According to r2SCAN, the 121Sb Mössbauer effect in Zr2RuPtSb2 (No. 122) has a Sb IS vs. InSb of 2.37 mm/s, a Sb quadrupole coupling constant of 4.51 mm/s, a V_zz(Sb) of -10.3 ×10²¹ V/m² and a Sb quadrupolar asymmetry parameter η_Q of 0.76. At the r2SCAN level, PtGeS (No. 29) shows an elastic stiffness constant C11 of 300 GPa, an elastic stiffness constant C12 of 72.2 GPa, an elastic stiffness constant C13 of 70.8 GPa, an elastic stiffness constant C22 of 299 GPa, an elastic stiffness constant C23 of 66.5 GPa and an elastic stiffness constant C33 of 307 GPa. According to r2SCAN, TaRu3Ga2 (No. 123) has an atomic volume of 14.3 Å^3/atom. At the r²SCAN+U level, KCaMoF6 (No. 163) shows a mean atomic spin moment of molybdenum including its induced spin density of 3 Bohr magnetons.